First-principles data

At the rev-vdW-DF2 level, Co(CH3CH(CH2)NC(CH3)NCH(CH3)CH3)(iPr-amd) adsorbed on Co(0001) (iPr-amd: N,N'-diisopropylacetamidinate) shows a shortest bond from adsorbate Co to surface Co of 2.23 Å, a shortest bond from adsorbate C to surface Co of 2.10 Å, a shortest bond from adsorbate H to surface Co of 1.76 Å, a shortest bond from adsorbate N to surface Co of 1.98 Å, a C-H bond length within the adsorbate of 1.16 Å and a longest C-C bond length within the adsorbate of 1.54 Å.